Simulation summary

NbWSi$_{2}$C$_{4}$ (P3m1), neutral W vacancy, 32-atom supercell, elemental reference states by r2SCAN => formation energy 1.97 eV
ZrPd$_{5}$Ag$_{2}$ (I4/mmm), neutral antisite Ag on the Zr sublattice, 32-atom supercell, elemental reference states by SG4 (remark: doubtful: it includes the strain energy of another functional's geometry) => formation energy 3.29 eV
La$_{2}$Pd$_{6}$Zn (P$\bar{3}$m1), neutral Pd vacancy, 27-atom supercell, elemental reference states by PBEsol => formation energy 1.52 eV
PdCu$_{2}$In (P4/mmm), neutral antisite Pd on the In sublattice, 32-atom supercell, elemental reference states by PBEsol (remark: doubtful) => formation energy 0.00 eV